hafnium oxide, oxygen recoil atom, monoclinic baddeleyite structure, axes a < b < c, β = 99°, bonded to 3 Hf, 192-atom cell at 0 K, kicked along [-0.48 0.21 1], 46° from pointing at a bonded neighbour, on a line that passes 1.1 Å from the O atom 2.5 Å ahead / r2SCAN molecular dynamics (remark: this method missed its lab check in oxides; the pseudopotentials are a few % off in the closest collision; from the kinematics of one head-on collision with a free atom) / threshold H ion energy for any lasting displacement damage 380 eV / threshold He ion energy for any lasting displacement damage 132 eV / threshold B ion energy for any lasting displacement damage 88.1 eV / threshold F ion energy for any lasting displacement damage 85.4 eV / threshold Ar ion energy for any lasting displacement damage 104 eV / threshold As ion energy for any lasting displacement damage 146 eV
aluminum arsenide (No. 216), aluminum recoil atom, bonded to 4 As, 144-atom cell at 0 K, kicked along [0.34 0.92 -1], 49° from pointing at a bonded neighbour, on a line that passes 1.0 Å from the Al atom 3.9 Å ahead / r2SCAN molecular dynamics (remark: not checked against measurements; from the kinematics of one head-on collision with a free atom) / threshold H ion energy for any lasting displacement damage 68.6 eV / threshold He ion energy for any lasting displacement damage 21.2 eV / threshold B ion energy for any lasting displacement damage 11.7 eV / threshold F ion energy for any lasting displacement damage 9.82 eV / threshold Ar ion energy for any lasting displacement damage 9.89 eV / threshold As ion energy for any lasting displacement damage 12.2 eV